Calculated properties

| crystal | space group | method | calculated band-gap energy [eV] |
|---|---|---|---|
| HfCs2O3 | Cmcm, orthorhombic | DD-r2SCANH with spin-orbit coupling | 7.00 |